{"compound": "trimethyl(pyrrolidino)silane adsorbed on amorphous SiO2 with 4.1 Si-CH3 per nm²", "system": "molecular adsorption, coverage 0.69 nm⁻²", "method": "rev-vdW-DF2//r²SCAN+rVV10", "remark": "not checked against measurements; one small patch, and a learned potential made the glass", "adsorption energy (negative if bound) [eV]": -0.61}
{"compound": "OH* on mixed Ru/Si-terminated RuSi(110) (CsCl structure)", "method": "optB88-vdW//rev-vdW-DF2", "remark": "the same calculation in rev-vdW-DF2 missed its lab check", "energy of formation from H2O(g) and H2(g) [eV]": -0.59}
{"compound": "beta-silicon nitride", "system": "rhenium-for-silicon substitution, net magnetization 1 μB (q = -4), 2 μB (q = -5), metastable geometry for q = -4", "method": "r2SCAN", "remark": "one charge is never the lowest (negative U); a lower electronic state was found; an unsure charge correction; such values missed their lab check", "full width at half maximum of the emission band at 0 K for hole capture at charge -5 [eV]": 0.47}
{"compound": "CH3 adsorbed on the Rh(111) surface with 1.3 preadsorbed acetylacetonate ligands per nm²", "system": "1.57 nm² cell, acac: acetylacetonate", "method": "rev-vdW-DF2", "remark": "this method missed its lab check on clean surfaces; the clean surface's cell may differ in width", "shift in adsorption energy vs. the clean surface (positive if weaker) [eV]": 0.06}
{"compound": "gas-phase cleavage of the parent ion TaO(NH2)2⁺ into the fragment ion Ta(NH2)2⁺ and atomic O", "method": "ωB97M-V//ωB97X-D3(BJ)", "remark": "not checked against measurements; a ground state's spin is unsure", "E_diss at 0 K [eV]": 7.46}
{"compound": "adsorbate-free Co(0001)", "system": "I atom (bonded to 3 Co of the surface) of reacted EtI (split into C2H5 (on Co) and I (on Co)), adsorbed at an areal density of 1.19/nm²", "method": "r²SCAN ΔSCF on r²SCAN+rVV10 geometries", "remark": "its lab check passed, but had no case like this; other products may be lower", "I 3d5/2 binding energy (referenced to the Fermi level, calibrated to one measured line) [eV]": 619.66}
{"compound": "dizirconium silicide", "space_group": "I4/mcm, tetragonal", "system": "no deviation from stoichiometry", "method": "r²SCAN + transition-state theory with r²SCAN vibrations", "remark": "this method missed its lab check on diffusion in compounds; a lower path may exist", "E_a(Si, ∥ c, 300 °C) for net transport, non-tracer [eV]": 4.12, "lg D of Si parallel to c at 100 °C, mass-transport diffusivity rather than tracer diffusivity, D in cm² s⁻¹": -55.8, "lg D of Si parallel to c at 300 °C, mass-transport diffusivity rather than tracer diffusivity, D in cm² s⁻¹": -36.4, "lg D of Si parallel to c at 400 °C, mass-transport diffusivity rather than tracer diffusivity, D in cm² s⁻¹": -31.0, "pre-exponential factor of the net-transport (non-tracer) diffusion coefficient of Si along the c axis [cm²/s]": 0.7, "ΔV* for Si diffusion ∥ c (net transport, not tracer) [atomic volumes]": 0.53}
{"compound": "a-Al2O3 (7.2 F/nm²)", "system": "surface Al atom (bonded to 2 F and O, and to 2 F of the adsorbate; 0.9 Å below the adsorbate-free surface's top heavy atom) beside reacted NF3 (split into NO (with O from the slab, with no bond to the surface) and 3 × F (on Al)), adsorbed at an areal density of 0.90/nm²", "method": "r²SCAN+rVV10", "remark": "one small patch, and a learned potential made the glass; the surface is metastable, as it has a lower form; other products may be lower", "shortest Al–F bond length [Å]": 1.74, "longest Al-F bond distance [Å]": 1.78, "bond distance R(Al–O) [Å]": 1.82, "closest Al–F contact distance to the adsorbate [Å]": 1.74, "Al-F bond length to adsorbate (max) [Å]": 1.85}
{"compound": "copper dialuminide", "space_group": "I4/mcm, tetragonal", "system": "off-center F on the Cu site", "method": "LAK + defect scattering theory", "remark": "not checked against measurements", "isotropic average of the dilute-limit defect resistivity per at.% [μΩ cm per at.%]": 8.27}
{"compound": "a-InGaZnO (In:Ga:Zn = 2:1:1)", "system": "O atom (bonded to 4 In at 2.07 to 2.63 Å), non-defective cell, melt-quench realization 5", "method": "HSE06 on r²SCAN geometries", "remark": "such values missed their lab check; a learned potential made the glass", "¹⁷O quadrupolar coupling constant C_Q [MHz]": 2.80}
{"compound": "aqueous conversion of [Hf(HO2)(OH)(H2O)5]²⁺ (distorted dodecahedral, singlet, ligand bound by 1 O and 1 OH, protonated at coordinated O) to [Hf(HO2)(OH)(H2O)4]²⁺ (pentagonal bipyramidal, singlet, ligand bound by 1 O and 1 OH, protonated at coordinated O)", "system": "balanced by liquid water; ligand, in any protonation state: peroxide", "method": "ωB97M-V/SMD//B3LYP-D4 with no outer waters", "remark": "not checked against measurements", "standard Gibbs energy change (ΔG°, 25 °C) [kJ mol⁻¹]": 3.4}
{"compound": "second transition state (TS2) in the mechanism by which HCl cleaves the Sn–O bond of Sn(OH)3-OSn(OH)3 (a cluster representing SnO2) in water", "system": "3 further explicit waters, etchant at 1 mol/L, its parts already together, a path on which the metal first binds the new group; at this point: Sn-O breaks", "method": "B3LYP-D4/C-PCM", "length of the Sn–O bond to the leaving group [Å]": 3.124, "imaginary-mode frequency ν_i (magnitude) [cm⁻¹]": 58}
{"compound": "CH-covered Pt(111)", "system": "1.29 nm² surface supercell", "method": "optB88-vdW//rev-vdW-DF2", "remark": "the surface itself rearranges", "adlayer formation energy per adsorbate at 9.3/nm², with gaseous CH4 and H2 as reference states [eV]": 1.28, "adlayer formation energy per adsorbate at 11.7/nm², with gaseous CH4 and H2 as reference states [eV]": 1.44, "adlayer formation energy per adsorbate at 12.4/nm², with gaseous CH4 and H2 as reference states [eV]": 1.51}
{"compound": "TaI5···SiCl2 reactant complex on the gas-phase insertion pathway to Ta(SiCl2I)I4", "system": "singlet state", "method": "ωB97M-V//ωB97X-D3(BJ)", "remark": "not checked against measurements", "enthalpy change from the free reactants at 298 K [kJ mol⁻¹]": -51.6}
{"compound": "amorphous In-Ga-Zn oxide (In:Ga:Zn = 5:1:6)", "system": "Zn atom (bonded to 4 O at 1.93 to 2.00 Å), defect-free, quenched sample 3", "method": "LAK on r²SCAN geometries", "remark": "such values missed their lab check; a learned potential made the glass", "⁶⁷Zn C_Q [MHz]": 22.7}
{"compound": "2H-tungsten diselenide", "system": "titanium interstitial", "method": "r²SCAN+rVV10", "Ti–Se nearest-neighbour bond length for charge +1 [Å]": 2.59}
{"compound": "a-HfO2 with an OH site density of 6.7 sites/nm²", "system": "reaction iPrOH → OiPr* + H* (by O-H scission; iPrOH = isopropanol), 1.19 nm² surface unit cell", "method": "r²SCAN+rVV10", "remark": "one patch of a glass that a learned potential made", "Bader charge of the reacting Hf atom at the transition state [e]": 2.74, "Bader charge of the reacting H atom at the transition state [e]": 0.62}
{"compound": "wurtzite AlN", "space_group": "P63mc", "system": "C on Al's site, charge +2, spin 1/2, about Cs symmetry, nucleus: Al with 4 N at 1.85 to 2.04 Å, 5.15 Å from the atom with the most spin, mean of 2 alike", "method": "PBEsol on HSE06 geometries", "²⁷Al quadrupolar coupling constant [MHz]": 12.0, "local spin population from Voronoi analysis [electrons]": 0.000}
{"compound": "gas-phase reaction Al(CH3)2Cl → Al(CH3) + CH3Cl", "method": "r²SCAN-D4//PBE0-D3(BJ)", "remark": "not checked against measurements", "enthalpy of reaction at 298 K [kJ mol⁻¹]": 370.2}
{"compound": "interstitial H at the Σ5 (310)[001] symmetric tilt grain boundary in CsCl-type RuAl", "system": "one solute atom per 0.84 nm²", "method": "r2SCAN", "remark": "not checked against measurements", "minimum segregation energy over all sites, referenced to an interstitial site in bulk RuAl (negative = attractive) [eV]": -0.46}
{"compound": "wurtzite ZnO with 8.33% of the anions replaced by Se", "system": "Zn48O44Se4 cell at its equilibrium lattice parameters", "method": "HSE06", "remark": "not checked against measurements", "a [Å]": 3.310, "lattice constant c [Å]": 5.321}
{"compound": "Cu3Au-type InMg3", "system": "single-crystalline, (111) top surface, in-plane current with I ⟂ [10-1], specularity parameter p = 0 at all surfaces", "method": "r²SCAN + a Boltzmann size-effect model", "remark": "not checked against measurements; its bulk resistivity comes from a calculation that missed its lab check", "295 K resistivity of a square nanowire, 5 nm × 5 nm cross-section [μΩ-cm]": 25.5, "295 K resistivity of a square nanowire, 10 nm × 10 nm cross-section [μΩ-cm]": 15.7, "295 K resistivity of a square nanowire, 20 nm × 20 nm cross-section [μΩ-cm]": 10.8}
{"compound": "SiO2/strained-Si0.75Ge0.25(110) (in-plane lattice constant of Si)", "system": "Si atom (bonded to 1 H at 1.48 Å and 3 Si at 2.34 to 2.35 Å; 0.7 Å into the Si0.75Ge0.25 from the interface) in a stack", "method": "HSE06 ΔSCF", "remark": "atoms' shifts narrowly missed their lab check; one small model of the interface; the frozen core made Si's shifts 12% too large in test molecules", "ΔE_B(Si 2p) referenced to the average line position inside the Si0.75Ge0.25 [eV]": -0.18}
{"compound": "cubic boron arsenide", "space_group": "F-43m, cubic", "system": "silicon-for-arsenic substitution, charge -1, defect conc. 1E20 cm-3, w/o free-carrier scattering", "method": "PBEsol (partly with r²SCAN force constants) + T-matrix and Boltzmann transport", "remark": "the same calculation in r2SCAN missed its lab check on dopants that give free carriers", "mean rate of pure mass-difference scattering of phonons by defects at 1.5 THz [ns⁻¹]": 0.092, "mean rate of pure mass-difference scattering of phonons by defects at 2 THz [ns⁻¹]": 0.29, "mean rate of pure mass-difference scattering of phonons by defects at 3 THz [ns⁻¹]": 1.5, "mean rate of pure mass-difference scattering of phonons by defects at 4 THz [ns⁻¹]": 6.4, "mean rate of pure mass-difference scattering of phonons by defects at 6 THz [ns⁻¹]": 42, "mean rate of pure mass-difference scattering of phonons by defects at 8 THz [ns⁻¹]": 47}
{"compound": "hydroxylated bixbyite In2O3(111) slab carrying 3.4 bridge-bonded OH per nm²", "system": "band of the antisymmetric Hf-Cl stretch of Cl bonded to Hf (mixed with the skeletal bend at In bonded to six O; antisymmetric In-O stretch of OH bonded to three In; the lower in wavenumber of 2 such; one mode per cell) at the reacting site after the step O-H* + HfCl4 → O-HfCl3* + HCl, 1.8 nm² supercell", "method": "rev-vdW-DF2", "remark": "not checked against measurements; noisy force constants; the product may have lower forms; less sure, as it couples to atoms that were held", "IR band intensity per simulation cell (electric field along the surface normal) [km/mol]": 1.0}
{"compound": "gas-phase dissociation Zr(OiPr) → Zr + OiPr", "method": "r²SCAN-D4//ωB97X-D3(BJ)", "remark": "not checked against measurements; an atom's spin-orbit lowering may be too small", "energy required to break the bond at T = 0 K [eV]": 4.80}
{"compound": "a-InGaZnO (In:Ga:Zn = 3:1:2)", "system": "Ga atom (bonded to 4 O; 2.49 Å from the defect) at an O vacancy holding two H (charge +2; as one H on metal and a hydroxyl; the missing O was bonded to 2 In, 1 Ga and 1 Zn; nearest metals In at 2.0 Å, In at 2.2 Å, Ga at 2.2 Å, Zn at 2.9 Å and Ga at 3.4 Å)", "method": "HSE06 on r²SCAN geometries", "remark": "such values missed their lab check; a learned potential made the glass", "NQCC C_Q for Ga-71 [MHz]": -12.5}
{"compound": "4-layer stack of BN in Ab Bc Ab Bc stacking", "system": "notation starts at the bottom, capitals mark anions, charge added by symmetric dual gating, carriers thermalized at 300 K, structure kept fixed, step is the potential change from the lower vacuum to the upper, each extrapolated to the plane centered between the outermost atoms", "method": "rev-vdW-DF2", "remark": "the same calculation in r2SCAN+rVV10 missed its lab check", "potential step at a p-type carrier density of 3×10¹³ cm⁻² [mV]": 18.3, "potential step at a p-type carrier density of 1×10¹³ cm⁻² [mV]": 51.5, "potential step at a p-type carrier density of 0.3×10¹³ cm⁻² [mV]": 94.8, "potential step at zero carrier density [mV]": 133.6}
{"compound": "MgLaSi2", "space_group": "I41/amd, tetragonal", "method": "r2SCAN", "lattice constant a [Å]": 4.332, "lattice parameter c [Å]": 36.938}
{"compound": "copper", "space_group": "Fm-3m, cubic", "system": "cleavage along a (111) plane doped with S at Cu sites, S coverage 4.52 atoms nm⁻² or 1 per 4 primitive 1×1 cells, no net cell charge, cleavage through a 2.06 Å interlayer gap", "method": "r2SCAN", "remark": "this method missed its lab check", "change in relaxed cleavage energy per sulfur atom (energy of segregation from the crystal to the cleaved surface, negative means embrittlement) [eV]": -1.50, "relative change in relaxed work of separation with respect to the pure crystal [%]": -34.6}
{"compound": "one V atom on a free-standing octahedral (1T) HfSe2 monolayer missing one Se atom from the upper face and a nearest Se atom from the lower face", "method": "HSE06+rVV10 on r²SCAN+rVV10 geometries", "remark": "not checked against measurements; the top is a crossing of two electronic states; the empty opening is metastable; assumes that the spin changes freely", "ΔE‡ for passage through the sheet, relative to the landing site [eV]": 1.16, "energy barrier for passing through the monolayer from its lowest-energy site [eV]": 1.24}
{"compound": "Ir(111)/W(110)/Ir(111) heterostructure (fcc/bcc/fcc, 7 atomic planes of W)", "system": "lowest layer named first, shared in-plane supercell holding 15:14:15 surface cells, peak strain 1.8%, angle between close-packed rows across the lower interface 11°, across the upper 11°, metal on the two sides in twinned orientations", "method": "PBEsol + Landauer transport", "remark": "the same calculation in r2SCAN missed its lab check on sharp joins of pure metals; an idealized interface", "RA product [fΩ m²]": 2.25, "mean probability of electron backscattering at the interface [%]": 81.1, "areal Landauer conductance [×10¹⁵ S/m²]": 0.3602}